Crystal & Space group & Theory & Remark & Formation energy per atom [eV atom⁻¹] \\
\hline
WMo4S10 & Cm & DFT-r2SCAN & doubtful: it includes the strain energy of another functional's geometry & -0.98 \\
AlNiYb & P$\bar{6}$2m, no. 189 & r²SCAN+rVV10 & doubtful: it includes the strain energy of another functional's geometry & -0.49 \\
Nb$_4$Ba$_5$LiO$_{15}$ & R$\bar{3}$m, no. 166 & DFT (LDA) & doubtful: it includes the strain energy of another functional's geometry & -3.21 \\
K$_2$SCl$_6$ & C2/m, no. 12 & DFT (LDA) & doubtful: it includes the strain energy of another functional's geometry & -1.25 \\
K3TiCl6 & R-3 & r²SCAN+D3(BJ)-ATM & doubtful: it includes the strain energy of another functional's geometry & -2.18 \\
Al$_8$Nb$_3$ & C2/m, no. 12 & PET-OMAD-S (machine-learned potential) & - & -0.36 \\
CuAgGa4As2Te4 & C222 & DFT-PBEsol & doubtful: it relaxed to a cell whose proportions differ from the given one's by over 8% & -0.24 \\
Ni$_4$Pt$_3$PdFe$_4$Co$_4$ & C2/m, no. 12 & DFT-r2SCAN & - & -0.12 \\
Sn$_3$Ge$_4$ & C2/m, no. 12 & r²SCAN+SOC & doubtful: it includes the strain energy of another functional's geometry & 0.04 \\
GaAl$_5$N$_2$As$_4$ & Cm, no. 8 & DFT-PBEsol & - & -0.38 \\
AgNa$_4$I$_5$ & R$\bar{3}$m, no. 166 & DFT-HSE06 & - & -1.25 \\
TiSr$_3$Ba$_3$O$_8$ & C2/m, no. 12 & WC & doubtful: it includes the strain energy of another functional's geometry & -3.01 \\
NiCuLaGe$_2$ & I$\bar{4}$m2, no. 119 & DFT-r2SCAN & - & -0.66 \\
RhLa$_6$Te$_2$ & P$\bar{6}$2m, no. 189 & PET-OMat-S (machine-learned potential) & - & -0.88 \\
In4Hf3O12 & P1 & MACE-MPA-0 (machine-learned potential) & - & -2.63 \\
Bi$_4$Li$_4$SeS$_3$ & Cm, no. 8 & BLYP & doubtful: it includes the strain energy of another functional's geometry & -0.75 \\
ZnCa$_4$Ba & P4/mmm, no. 123 & r²SCAN+SOC & doubtful: it includes the strain energy of another functional's geometry & -0.04 \\
In$_2$Au$_6$Pd & C2/m, no. 12 & DFT (LDA) & doubtful: it includes the strain energy of another functional's geometry & -0.17 \\
HgK$_2$Cs$_2$Sb$_2$ & R$\bar{3}$m, no. 166 & DFT (LDA) & doubtful: it includes the strain energy of another functional's geometry & -0.48 \\
Ni$_4$Pt$_4$FeMn$_2$ & Immm, no. 71 & SevenNet-0 (machine-learned potential) & doubtful: it relaxed to a cell whose proportions differ from the given one's by over 8% & -0.13 \\
W$_3$Zr$_2$HfN$_6$ & P3, no. 143 & BEEF-vdW & - & -0.93 \\
Zr2Pt2AlBi & I-42d & vdW-DF3-opt2 & doubtful: it includes the strain energy of another functional's geometry & -0.90 \\
Al3GaN3P & Pm & SevenNet-l3i5 (machine-learned potential) & - & -0.83 \\
TiZrC & C2/m, no. 12 & SOGGA & - & -0.67 \\